According to HSE06+D3(BJ), HgTcF6 (C2/m) (remark: doubtful: the cells may be in different spin or electronic states, so their differences needn't come from the stated change) has a calculated band-gap energy of 0.00 eV.
According to HSE06, a (11-20) film of MgSn2As2 (about 8 Å thick (on the ordered crystal's own axes), with Pb for the outermost Sn) has a calculated band-gap energy of 0.39 eV.